Calculated properties

monoclinic HfO2 (P21/c), Ir on Hf's site, net spin 1 μB at charge -2 and 0 μB at charge -3 by HSE06 (remark: one charge is never the lowest (negative U)) => offset ΔQ of the potential energy curve minima for charge states -2 and -3 3.04 amu^½ Å, maximum atomic displacement between charge states -2 and -3 0.15 angstrom